Calculated properties

VASP (PBEsol with hybrid band edges) predicts that GaAs with a GaP content of 40% and magnesium doping of 10^17.9 cm⁻³, for a growth temperature of 1000 °C and an anion share of 0.7 (remark: in holes, at the solubility limit) has a log10 of the maximum achievable doping in cm⁻³ of 18.90.
VASP (mBJ) predicts that a 40 µm 4H-GaN drift layer doped at 2×10¹⁵ cm⁻³ has an electrical breakdown voltage of 7060 V and a field for an electron ionization rate of 10⁴ cm⁻¹ of 4.25 MV/cm.
PBE predicts that Ga2Th (space group P4/nmm) has a net spin moment of 0.00 μB/atom.
r2SCAN+rVV10 predicts that the (103) surface of WGe2 (space group I4/mmm) has a work function φ of 4.51 eV.
r2SCAN+rVV10, against HSE06's band edges gives Na on Cd's site in TlCdCl3 (space group Pnma) a donor ionization energy of 4.01 eV, an E_A − E_V of 0.62 eV and a depth of the deepest CTL from the closest band edge of 0.62 eV.
VASP (HSE06 on PBE+U geometries) predicts that Be incorporated into Al24Ga12N36 has an E_t − E_v of 0.8816 eV, a log₁₀ of the hole capture coefficient C_p of -4.90 cm³/s, a photoluminescence energy of 2.76 eV and an electron radiative capture coefficient of 0.174 10⁻¹³ cm³/s.
HSE06 predicts that P2Si2Tl (space group C2/m) has a calculated minimum vertical gap between the valence and conduction bands of 1.35 eV.
r²SCAN gives CsZr2As3 (space group P-3m1) a mass density of 5.72 g cm⁻³, a formation energy with respect to competing phases of 27 meV per atom, an energy of cohesion of 4.50 eV/atom and an electronic DOS g(E_F) of 0.21 per eV per atom.
learned potential, on a structure that it relaxed and DFT didn't gives a (102)-oriented surface of As2CuDy (space group P4/nmm) an adsorption energy of atomic hydrogen with the structure optimized and evaluated by a machine-learning potential of -0.30 eV, an adsorption energy E_ads of CH3 (structure optimized and energy computed with a machine-learning interatomic potential) of 0.28 eV and a ΔE_ads(H) − ΔE_ads(CH3) (MLIP energies, MLIP-relaxed geometry) of -0.58 eV.
HSE06 predicts that ordered AlSe0.5S0.5 (space group P2/m) has a calculated E_gap of 1.93 eV.
r²SCAN predicts that GeNNb3 (space group Cmcm) has a mean atomic volume of 14.5 Å3/atom.
r²SCAN gives O2RaSr (space group P63/mmc) an elongation ratio of the Wulff shape of 1.12, a flatness of the equilibrium crystal habit of 1, a proportion of the equilibrium particle surface occupied by the dominant facet type of 51 %, an area-averaged γ of the equilibrium crystal shape (ECS) of 0.77 J/m2, a formation energy of a 5-nanometer particle of -2.602 eV/atom and an equilibrium morphology sphericity of 0.96.
r2SCAN+rVV10 gives lithium aluminum ditelluride (space group Pnma) a calculated minimum vertical gap between the valence and conduction bands of 1.97 eV.
PBEsol predicts that LaPbSbTh (space group Cmm2) has a calculated E_gap of 0.00 eV.
r²SCAN predicts that a (101)-oriented surface of BaLiPt (space group Pnma) has an E_surf of 0.55 J/m2.
the study of a defect in HSE06 (on r2SCAN's structures) predicts that a Sc-on-Mg substitution in H6Mg2Os (space group Fm-3m) has a HSE06 donor level below the CBM of 0.64 eV and an ionisation energy of the defect's deepest level with respect to the nearer band edge (HSE06) of 0.64 eV.
r2SCAN+rVV10 predicts that a (0001)-oriented surface of Al2H2Sr (space group P-3m1) has a work function φ of 1.40 eV.
r²SCAN gives B2NaO5Sc (space group P21/c) a net spin moment of 0.00 μB/atom.
r2SCAN+rVV10 predicts that K2P2Pd (space group Cmcm) has a mass density of 3.19 g cm⁻³, a formation energy with respect to competing phases of -64 meV per atom and an energy of cohesion of 3.30 eV/atom. Experiment gives it a density of 3.142 g/cm³ (K2PdAs2 type, X-ray).
Our DFT code (r2SCAN) predicts that GaAs with an AlAs content of 45% and beryllium doping of 10^19.5 cm⁻³, for a growth temperature of 900 °C and an anion share of 0.65 has a log10 hole carrier concentration (cm-3) of 19.50, an acceptor level E_A of 0.0371 eV and a dopant chemical potential relative to saturation of -0.487 eV.
rev-vdW-DF2 predicts that 1T-TiSeS (space group P3m1) has a mean atomic volume of 20.2 Å3/atom.
r2SCAN+rVV10 gives a (0001)-oriented surface of CCdTa2 (space group P63/mmc) an E_surf of 1.87 J/m2.
r²SCAN predicts that ordered Hf0.5Ti0.5N (space group P63/mmc) has a mean atomic volume of 10.5 Å3/atom.
r²SCAN predicts that Ba2Cl6Zn (space group P21) has a mean atomic volume of 28.1 Å3/atom.